First-principles data

Compound  System  Functional  Remark  Mean reaction energy (from zero up to this coverage) [eV]
initially bare GaN(10-10), after replacing 2 N by 3 O at 4.1 places per nm²  reaction 2 N(surface) + 3/2 O2(g) → 3 O(surface) + N2(g), 0.99 nm² surface cell  r2SCAN+rVV10  not checked against measurements  -8.48